DFT results

Crystal  Case  Method  Remark  ¹⁷O quadrupole coupling constant (C_Q) [MHz]
amorphous In-Ga oxide (In:Ga = 1:1)  O atom (bonded to 2 In and 1 Ga; 3.10 Å from the defect) at an O vacancy holding two H (charge 0; as two H on metals; the missing O was bonded to 3 Ga; nearest metals Ga at 1.6 Å, Ga at 2.1 Å, Ga at 2.4 Å, In at 3.3 Å and Ga at 3.4 Å)  HSE06 on r2SCAN geometries  such values missed their lab check; a learned potential made the glass; includes a lasting rearrangement of the glass  5.38